Computed values

Within ωB97M-V//r²SCAN+rVV10, EtSH adsorbed on chlorinated monoclinic HfO2(-111), with 2.3 terminal Cl and 6.9 bridging Cl per nm² (not dissociated, surface concentration 0.76E14 cm-2) (remark: not checked against measurements) is found to have an adsorption energy E_ads (negative = exothermic) of -0.46 eV.
Within RPBE-D3//r²SCAN+rVV10, adsorption system of H₂S on hydroxylated ZrO₂(-111) (monoclinic phase), 4.5 bridging OH nm^-2 (coverage 0.75 per nm², reacted: split into SH (on Zr) and H (on O), 1 S-H bond opened) (remark: not checked against measurements; other products may be lower) is found to have a reactive adsorption energy from the gas (negative if exothermic) of -0.99 eV.
the gas-phase dissociative ionization e⁻ + YCl2(OEt) → YCl2⁺ + OEt + 2 e⁻ was studied in ωB97M-V//ωB97X-D3(BJ) (remark: not checked against measurements; a structure keeps a stray imaginary mode), where its 0 K thermochemical threshold energy equals 11.60 eV.
the reaction of GeH₄ with HCOOH to form GeH₃OCHO and H₂ in the gas phase was studied in transition-state theory with Eckart tunneling on CCSD(T)//ωB97X-D3(BJ) (remark: the same calculation in ωB97M-V missed its lab check on rates; its basis overbinds saddles with such heavy atoms, so the barrier is probably too low), where its log10(k∞/cm³ molecule⁻¹ s⁻¹) at 100 °C equals -36.0, its log10(k∞/cm³ molecule⁻¹ s⁻¹) at 200 °C equals -31.1, its log10(k∞/cm³ molecule⁻¹ s⁻¹) at 300 °C equals -27.9 and its log10(k∞/cm³ molecule⁻¹ s⁻¹) at 400 °C equals -25.5.
Within optB88-vdW//rev-vdW-DF2, the loss of one H atom from adsorbed NH₂ to the Ir(111) surface, leaving NH* and H* (remark: the same calculation in rev-vdW-DF2 missed its lab check) is found to have an activation energy (Ea) relative to the adsorbed reactant state of 1.10 eV.
Within r²SCAN+rVV10, the band of the C-C stretch of CH bonded to two C (mixed with the bend of CH bonded to two C; skeletal bend at Si bonded to C and three O; the 3rd highest in wavenumber of 4 such; one mode per cell) at the reacting site after the step O-H* + SiPh(OMe)3 → O-SiPh(OMe)2* + MeOH on amorphous SiO2 with 4.1 OH per nm² (1.5 nm² cell) (remark: not checked against measurements; one small patch, and a learned potential made the glass; the product may have lower forms) is found to have an IIR per cell (E ⊥ surface) of 0.0 km/mol.
monoclinic Ba₂P₃Pd (P2₁/c, No. 14) (r2SCAN-relaxed structure, a < b < c) was studied in HSE06 + Boltzmann transport with a constant mean free path (remark: the same calculation in r2SCAN missed its lab check; without dispersion, so weakly bound layers or chains may lie too far apart; a component's sign depends on the scattering that is assumed; so anisotropic that a polycrystal's value can lie far from the mean), where its ordinary RH at 295 K (low-field limit, directional average, negative if electron-like) equals -0.263 ×10⁻¹⁰ m³/C.
Within LAK on r²SCAN geometries, a Zn atom (bonded to 4 O; 2.80 Å from the defect) at interstitial H (charge -1; as a hydroxyl; nearest metals Zn at 2.5 Å, In at 2.6 Å, In at 2.7 Å, Zn at 2.8 Å and In at 2.8 Å) in amorphous InZnO_x (In/Zn = 1/1) (remark: such values missed their lab check; a learned potential made the glass; it may ionize in a larger cell; metals trap two of the electrons, and in HSE06 such forms are almost never as stable as charge +1; includes a lasting rearrangement of the glass) is found to have a C_Q(⁶⁷Zn) of 31.4 MHz.
Within transition-state theory on ωB97M-V//PBE0-D3(BJ), the gas-phase reaction Si(NHiPr)(OMe)3 → SiH(OMe)3 + HN=CMe2 (remark: not checked against measurements) is found to have a log10 of the high-pressure-limit rate constant in s⁻¹ at 200 °C of -21.0, a log10 of the high-pressure-limit rate constant in s⁻¹ at 300 °C of -15.1 and a log10 of the high-pressure-limit rate constant in s⁻¹ at 400 °C of -10.9.
Within ωB97X-D3(BJ), gaseous Al(MeCp)Me⁻ (singlet, rearranged, anion of: methyl(methylcyclopentadienyl)aluminium) is found to have a minimum Al-C distance of 2.062 Å.
Within ωB97M-V//ωB97X-D3(BJ), GaF₂⁻ formation by electron attachment to gas-phase GaF₂Br with loss of a neutral bromine atom (remark: not checked against measurements) is found to have a 0 K thermochemical threshold energy of 0.53 eV.
Within LAK on r²SCAN geometries, a Zn atom (bonded to 4 O at 1.82 to 2.32 Å) in amorphous In-Ga-Zn oxide (In:Ga:Zn = 2:1:2) (defect-free, quenched sample 2) (remark: such values missed their lab check; a learned potential made the glass) is found to have a C_Q(⁶⁷Zn) of -38.9 MHz.
CH₃CHNCH₃ adsorbed on Si-terminated MnP-type RhSi(011) (axes b < a < c) was studied in optB88-vdW//rev-vdW-DF2 (remark: the same calculation in rev-vdW-DF2 missed its lab check), where its E_ads (negative if bound) equals -1.62 eV and its E_f [CH₄(g)/NH₃(g)/H₂(g) reference] equals 1.79 eV.
a 5-layer stack of GaSe in AbbA CaaC AbbA CaaC AbbA stacking (sites lettered from the bottom, anions in capitals) was studied in HSE06-D3(BJ) on r²SCAN+rVV10 geometries (remark: not checked against measurements), where its electrostatic potential of the top vacuum region relative to the bottom one equals 0.0 mV and its vertical 2D polarization (up is positive) equals 0.000 pC/m.
HCN_ads → CN_ads + H_ads on silicon-terminated CoSi₂(111) was studied in rev-vdW-DF2, where its C-H bond length in the transition state (breaking bond) equals 1.62 Å, its absolute value of the transition-state imaginary frequency, frozen slab equals 1007 cm-1, its net atomic Bader charges summed over the adsorbate in the transition state equals -1.71 e and its ΔZPE‡ (forward) equals -0.16 eV.
Within r²SCAN + spin-orbit coupling + Boltzmann transport with a constant relaxation time, Th3P4-type La₃Te₄ (r²SCAN geometry) (remark: the same calculation in r2SCAN missed its lab check on Hall coefficients for a constant mean free path; without dispersion, so weakly bound layers or chains may lie too far apart) is found to have an ordinary RH (295 K, B → 0) of -15.5 ×10⁻¹⁰ m³/C.
Within r²SCAN, the Al-rich antiphase boundary on (1 1 1) with displacement vector 1/2[1 -1 1] in CsCl-type ScAl is found to have a largest Voronoi-vertex distance to the nearest nucleus of 1.99 Å.
Within LDA, layered hexagonal AlN, held flat (wz (0001) in-plane lattice, ε∥ = -3%) (remark: not checked against measurements) is found to have an energy above the wurtzite film of 685.1 meV per formula unit.
Within r²SCAN, SnO₂ (space group P42/mnm) with 1.04% of the O atoms replaced by F (5.7×10²⁰ cm⁻³) (neutral dopants in a periodic supercell, undoped r2SCAN lattice parameters, without SOC) (remark: not checked against measurements) is found to have an EF − EC (rigid-band approximation, undoped host at the same electron concentration) of 0.899 eV and an electronic density of states at EF from the undoped band structure, rigidly filled with the same number of conduction electrons of 1.2e+21 per eV per cm³.
An O atom (bonded to 3 Si at 1.77 to 1.96 Å; 2.0 Å from the defect's centre; 1.0 Å into the amorphous SiO2 from the Si/SiO2 interface at the channel's upper face) at a Si dangling bond (backed by three Si, a centre of the Pb family) (charge +1; 0.5 Å into the Si from the Si/SiO2 interface at the channel's upper face) in a stack of HfO₂/SiO₂/Si(110) was studied in PBEsol ΔSCF on HSE06 geometries (remark: atoms' shifts narrowly missed their lab check; one small model of the interface), where its O 1s core-level shift relative to the mean binding energy inside the defect-free amorphous SiO₂ on the channel's upper face equals 0.82 eV, its initial-state part of the O 1s shift (relative to the mean line inside the amorphous SiO2 on the channel's upper face without the defect) equals 1.96 eV and its final-state (screening) part of the O 1s shift (relative to the mean line inside the amorphous SiO2 on the channel's upper face without the defect) equals -1.14 eV.
Within transition-state theory on optB88-vdW//r²SCAN+rVV10, the reaction O-H* + HfCl4 → O-HfCl3* + HCl at a full inhibitor layer of butanethiol (bound by BuSH + OH* → C4H9S* + H2O; 5.2 per nm²), less one molecule per cell, on amorphous InGaZnO₄ with 6.9 OH per 100 Å² of surface (1.16 nm² slab cell, gas phase at 10 Pa) (remark: not checked against measurements; from a constrained structure, not a true saddle; one patch of a glass that a learned potential made; the separated products may be too high; the slab has a lower form; the true top may be higher; with estimated vibrations) is found to have a log10(r_net / s⁻¹) per site at 150 °C, competing reactions neglected of 1.2, a log10(r_net / s⁻¹) per site at 250 °C, competing reactions neglected of 0.6 and a log10(r_net / s⁻¹) per site at 350 °C, competing reactions neglected of 0.2.
Within PBEsol on r²SCAN+rVV10 geometries, a periodic stack of TiO₂ and HfO₂ (110) layers sharing one rutile lattice (layers alternately 2 and 2 cation planes thick, unstressed P-1 cell, parent rutile coordinate system with a ≤ b) (remark: not checked against measurements) is found to have an average BEC of O along a of -2.70 e, an average Born dynamical charge of O along b of -2.69 e and a mean cc component of the Born effective charge tensor of O of -3.24 e.
Within HSE06 on r²SCAN geometries (VASP), interstitial Na at the intrinsic stacking fault on (111) in cubic indium(III) antimonide (F-43m, No. 216) (q = +1) (remark: not checked against measurements; uncertain by about 0.005 eV from the potential step across the fault) is found to have a minimum segregation energy over sites in the planar fault, for the side of the polar fault on which the defect has the lower energy, negative if bound to the fault of -0.215 eV.
Within PBEsol on HSE06 geometries, Al on Si's site next to a vacancy of C in 4H-SiC (P63mc) (4H polytype, charge 0, spin 1/2, on the hexagonal site of C and the quasi-cubic site of Si, about Cs symmetry, nucleus: Si with 3 C at 1.87 to 1.90 Å, 3.22 Å from the atom with the most spin, mean of 2 alike) (remark: the isotropic part lacks core polarization) is found to have a Fermi-contact hyperfine coupling a for silicon-29 of -62.3 MHz and a b(²⁹Si) (A∥ = a + 2b) of -9.21 MHz.
Within ωB97M(2)//PBE0-D3(BJ), the gas-phase reaction Nb((CH3)3CN)(N(CH3)2)3 → NbH((CH3)3CN)(N(CH3)2)2 + CH3NCH2 (remark: not checked against measurements) is found to have an enthalpy change for the reaction at 298 K of 178.2 kJ mol⁻¹.
Within r²SCAN, an In atom (bonded to 5 O; 3.93 Å from the defect) at an O vacancy holding two H (charge +2; as one H on metal and a hydroxyl; the missing O was bonded to 1 In, 1 Ga and 2 Zn; nearest metals Ga at 1.8 Å, Zn at 2.1 Å, In at 2.5 Å, Zn at 2.9 Å and Zn at 3.5 Å) in amorphous In-Ga-Zn oxide (In:Ga:Zn = 4:2:3) (remark: such values missed their lab check, which had only other elements; a learned potential made the glass) is found to have a ¹¹⁵In C_Q of 235 MHz and an electric field gradient asymmetry parameter of 0.81.
SiCl₂F₂_ads → SiClF₂_ads + Cl_ads on silicon-terminated Mo₃Si(110) was studied in optB88-vdW//rev-vdW-DF2 (remark: not checked against measurements), where its reaction energy with each species adsorbed separately equals -0.99 eV.
the gas-phase ion-pair formation e⁻ + Si(NH2)2 → Si(NH2)⁺ + NH2⁻ + e⁻ was studied in CCSD(T)//ωB97X-D3(BJ) (remark: not checked against measurements), where its 0 K thermochemical threshold energy equals 10.36 eV.
an O vacancy in a stack of orthorhombic Hf0.5Zr0.5O2 between W(001) electrodes with 6.0 more O per nm² (o-Hf₀.₅Zr₀.₅O₂, interface 1, distance to outer electrode plane 4.6 Å, first shell 2 Hf + 1 Zr, 7.5×10¹³/cm²) was studied in LAK (remark: one site in one model), where its defect charge state with EF aligned to the electrode Fermi level equals 2 e and its Bader charge transfer from defect to electrode, in electrons gained by the electrode equals 0.76.
the gas-phase reaction AlCl2F → AlClF + Cl was studied in ωB97M(2)//PBE0-D3(BJ) (remark: not checked against measurements), where its enthalpy change for the reaction at 298 K equals 479.2 kJ mol⁻¹.
Within RPBE ΔSCF on r²SCAN+rVV10 geometries, a surface Ni atom (bonded to 6 Al and 4 Ni, and to N of the adsorbate; 0.2 Å below the adsorbate-free surface's top heavy atom) beside intact adsorbed Co(CO)3(NO) on bare, unpassivated (110) NiAl (adsorbed at an areal density of 1.08/nm²) (remark: its lab check passed, but had no case like this) is found to have a BE(Ni 2p3/2) relative to the Fermi edge with single-line experimental calibration of 853.03 eV and a ΔBE(Ni 2p3/2) vs. the substrate peak of 0.16 eV.
Within r²SCAN+rVV10//rev-vdW-DF2, the reaction SiCl4* → SiCl3* + Cl* on Ni-terminated δ-Ni2Si(100) (axes b < a < c) (remark: not checked against measurements) is found to have a reaction energy with each species adsorbed separately of -1.18 eV.